First-principles data

Task: estimate the r2SCAN result for AuIn in P6₃/mmc.
Answer: Vzz at the Au nucleus -20.7 ×10²¹ V/m², electric field gradient asymmetry η at the gold nucleus 0.00, absolute value of eQV_zz/h at the gold nucleus 274 MHz and highest Au NQR frequency 137 MHz

Task: estimate the r2SCAN result for Sc3Ir2Si4 in C2/m.
Answer: Vzz at the Ir nucleus 16.0 ×10²¹ V/m², electric field gradient asymmetry η at the iridium nucleus 0.95, absolute value of eQV_zz/h at the iridium nucleus 315 MHz and highest Ir NQR frequency 179 MHz